Calculated properties

a free-standing Hf₀.₅Zr₀.₅O₂ slab (parent phase: tetragonal P42/nmc, orientation: (101), cation layers: 2) (indexing cell 3.6 × 3.6 × 5.2 Å, alternate-plane Hf/Zr order, substitution per face: 4 × (2 F for one O) per 45 Å²) was studied in LDA on r2SCAN+rVV10 geometries (remark: not checked against measurements), where its parent-crystal ΔE vs. bulk monoclinic (P21/c) equals 84.7 meV per cation.